First-principles data

SOGGA gives orthorhombic ScNaP2S6 [Fdd2, no. 43] a calculated widest gap near the Fermi level of 2.644 eV and a calculated gap between filled and empty levels of 2.644 eV.

DFT-PBEsol gives monoclinic In2ZnSr2 [C2/m, no. 12] a density of states within about 0.4 eV of the Fermi level of 0.668 states/eV per atom.

SevenNet-l3i5 (machine-learned potential) predicts that Ge_Sn in rhombohedral SnSr4O6 [R-3c, no. 167] (sublattice concentration 1/4) has a substitution energy of -0.17 eV.

MACE-MPA-0 (machine-learned potential) gives tetragonal Ni2TiSc [P4/mmm, no. 123] (remark: without LO-TO splitting) a highest zone-center phonon of 239 cm-1.

r²SCAN+rVV10 predicts that I substituting for Se (next to 3 Zr) in ZrPtSe2Te2 [P3m1] (1 in 8) has a density of states within about 0.4 eV of the Fermi level of 0.274 states/eV per atom.

DFT-HSE06 predicts that the (0001) surface of hexagonal tricopper germanide [P6_3/mmc, no. 194] (12.5 Å thick film) has a density of states within about 0.2 eV of the Fermi level of 0.234 states/eV per atom.

DFT-PBEsol predicts that orthorhombic NbMn2Ge [Ama2, no. 40] has a density of states within about 0.4 eV of the Fermi level of 0.926 states/eV per atom, a shear modulus (Hill average) of 97.04 GPa, a Young's modulus (Hill average) of 255.4 GPa, a highest zone-centre vibration of the computed cell of 303.5 cm⁻¹, an energy of mixing from Mn3Ge and Nb3Ge in the Pm-3n structure of -15.74 meV/atom and a Poisson's ratio (Hill average) of 0.316.

DFT-PBEsol predicts that tetragonal CuAuPtTi [I-4m2, no. 119] has a lowest optical phonon at the zone centre (negative if imaginary) of 92.56 cm⁻¹.

DFT-PBEsol gives the (110) surface of tetragonal Cu4ScY5 [P4/mmm, no. 123] (4.8 Å thick film) a work function of 3.07 eV.

DFT-HSE06 gives the (11-20) surface of hexagonal Ni2CoRu [P-6m2, no. 187] (7.6 Å thick film) (remark: doubtful: the run may have ended in a false, metastable or unconverged electronic or spin state) a density of states within about 0.2 eV of the Fermi level of 0.263 states/eV per atom, a spin polarisation near the Fermi level of -3.09 % and a largest spin moment on one atom of 2.254 μB.

r²SCAN-L predicts that tetragonal Al8Si [I4/mmm, no. 139] (remark: doubtful) has a density of states within about 0.2 eV of the Fermi level of 0.418 states/eV per atom.

DFT-r2SCAN predicts that Fe_Ti in LiNbO3-type zinc metatitanate [R3c, no. 161] (sublattice concentration 1/8) has a net spin moment of the cell of 4 μB and a largest spin moment on one atom of 3.468 μB.

r²SCAN+SOC gives CaRh2GaSi [P4/nmm] a formation energy of -0.93 eV/atom.

HISS predicts that the (110) surface of tetragonal GaNiSc2 [P4/mmm, no. 123] (6.8 Å thick film) has a calculated band gap of 0.00 eV.

HSE06+D3(BJ) predicts that a sheet of GeC [P2/m] (3 layers) has a calculated band gap of 0.40 eV.

DFT-PBEsol predicts that the (010) surface of monoclinic CrV4Ti [C2/m, no. 12] (4.1 Å thick film) has a calculated band gap of 0.00 eV.

DFT-r2SCAN predicts that Cd_Hf in hexagonal hafnium diboride (sublattice concentration 1/8) has a density of states within about 0.4 eV of the Fermi level of 0.120 states/eV per atom.

DFT-r2SCAN predicts that neutral Y_i in tetragonal In5RuY [P4/mmm, no. 123] (28-atom simulation cell, with respect to the elemental phases) has a formation energy of -0.22 eV.

DFT-r2SCAN predicts that In_Ta (site 1 of 2) in 4H(b)-tantalum(IV) selenide (sublattice concentration 1/16) (remark: doubtful: it includes the strain energy of another functional's geometry) has a substitution energy of 1.95 eV.

DFT-r2SCAN gives P_Ru in tetragonal ruthenia [P4_2/mnm, no. 136] (P doping level: 6.25%) a lattice constant a of 4.465 Å, a lattice constant c of 3.073 Å, a mean distance from the doped site to its 6 nearest neighbours of 1.748 Å and a change in volume per atom of -1.764 %.

DFT-HSE06 gives Br_C in rock-salt zirconium(IV) carbide [Fm-3m, no. 225] (sublattice concentration 1/16) a substitution energy of 1.62 eV.

rev-vdW-DF2 gives a neutral Hf vacancy (site 2 of 3) in Hf3ZrSe7Te [P3m1] (36-atom cell, from the pure elements) a formation energy of 7.10 eV.

r²SCAN+SOC predicts that neutral V_Ti (next to 2 Ge, 3 Si and 10 Ti) in orthorhombic ordered Ti5Ge1.5Si1.5 [Amm2, no. 38] (32-atom simulation cell, with respect to the elemental phases) (remark: doubtful: it includes the strain energy of another functional's geometry) has a formation energy of 3.45 eV.

HSE12s predicts that the (010) surface of VMoAs4 [Cm] (9.8 Å film) has a calculated band gap of 0.00 eV.